Simulation summary

When NbSbHS₂ (P6̄m2, No. 187) is calculated with r2SCAN, from the optical spectrum, the Drude plasma energy ħω_p is 5.97 eV. We ran r2SCAN+rVV10 on Ca₃SnS₄ (Pm3̄m, No. 221) and found that its m*_DOS,e is 0.67 m_e, its electron effective mass in the lightest direction is 0.23 m_e, its electron effective mass in the heaviest direction is 0.23 m_e, its interband spacing to the next-higher band at the electron band edge is 0.00 eV, its valence-band DOS effective mass is 0.02 m_e and its hole effective mass in the lightest direction is 0.02 m_e. We ran r²SCAN on Cs3Nb(O2)4 (I-42m) and found that its dh is 0.0 pC/N and its max. piezoelectric shear coefficient d_shear is 24.7 pC/N. When KCaIrH₆ (F4̄3m, No. 216) is calculated with HSE, the computed Eg^dir is 4.59 eV. We ran HSE on BAsF₆ (R3̄, No. 148) and found that its computed Eg is 6.10 eV. We ran r²SCAN on LiMgPdGe (F-43m) and found that its calculated density is 5.81 g/cm3, its cohesive energy of the solid is 3.28 eV per atom and its electronic density of states at the Fermi level N(EF) is 0.29 per eV per atom. We ran r²SCAN on Cu₂MgThSe₄ (Pm, No. 6) and found that its magnetic moment per atom is 0.00 μB per atom. When PbTh₂ON (I4̄m2, No. 119) is calculated with r²SCAN, the calculated density is 10.49 g/cm3, the energy above the convex hull of competing phases is -74 meV atom⁻¹, the cohesive energy of the solid is 6.68 eV per atom and the electronic density of states at the Fermi level N(EF) is 0.18 per eV per atom.